Calculated properties

* SrRh6SbAs3 [P-6m2, hexagonal]: DFT (r2SCAN) bare Drude plasma energy 2.81 eV, lowest unscreened intraband plasma energy over electric-field directions 2.75 eV, energy of the lowest plasmon mode 17.86 eV, solar absorptivity of the opaque material 46 %, visible light transmittance of a 10 nm film 20 %, width of the hyperbolic frequency range 0.00 eV